First-principles data

Formula; Case; Method; Remark; Theoretical supercell bandgap at the Γ point prior to insertion of the molecule [eV]
SrTiO3 in non-crystalline form; reaction Sr-O + HF → Sr-F + H-O of one molecule with one Sr-O bond, one 2.54 Å bond taken as a low-product site, its attacked Sr bound to 7 O and its leaving O bound to 1 Ti and 3 Sr at 100°, 104° and 146° to the bond; PBE0-D3(BJ) on r²SCAN+rVV10 geometries; a learned potential made the glass; 5.65